Calculated properties

With WC, we obtain for ZnAl in R-3m a mean density of states in a window of roughly ±0.2 eV centred on EF of 0.315 states/eV per atom and an average band velocity magnitude at EF of 14.41 10⁵ m/s.
With r2SCAN+rVV10, we obtain for ordered Ga0.5Al0.5 in R-3m a mean density of states in a window of roughly ±0.2 eV centred on EF of 0.398 states/eV per atom.
Calculations on simple cubic Bi in Pm-3m with DFT (LDA) yield a mean density of states in a window of roughly ±0.2 eV centred on EF of 0.550 states/eV per atom and an average band velocity magnitude at EF of 16.76 10⁵ m/s.
With SCAN, we obtain for rock-salt ZrN in Fm-3m a mean density of states in a window of roughly ±0.2 eV centred on EF of 0.323 states/eV per atom.
Calculations on ScBiFe2O6 in R3 (no spin) with DFT-PBEsol yield a mean density of states in a window of roughly ±0.2 eV centred on EF of 0.889 states/eV per atom.
Calculations on V2InC in P63/mmc (+3% equibiaxial strain in (0001)) with DFT (LDA) yield a mean density of states in a window of roughly ±0.2 eV centred on EF of 0.825 states/eV per atom.
With DFT-PBE, we obtain for Pb2GaVO6 in P4/mmm (at p = 4 GPa) a mean density of states in a window of roughly ±0.2 eV centred on EF of 0.049 states/eV per atom.
Calculations on CoNiGeSi in P4mm (on the lattice of PtNiGeSi) with DFT-PBE yield a mean density of states in a window of roughly ±0.2 eV centred on EF of 0.640 states/eV per atom, an average band velocity magnitude at EF of 2.502 10⁵ m/s and a maximum atom-resolved spin moment of 0.437 μB.